GGA-PBEsol gives P substituting for O in cubic antiperovskite Na3OCl (12.5% P-doped) a lattice constant a of 4.601 Å, a mean distance from the doped site to its 6 nearest neighbours of 2.516 Å and a change in volume per atom of 8.173 %.
GGA-PBE predicts that a sheet of FePTe3 has a lattice constant a of 6.680 Å, a mean distance to the nearest neighbour of 2.489 Å, a height between the outermost atoms of 3.006 Å and a mean distance from Fe to its 6 nearest neighbours of 2.568 Å.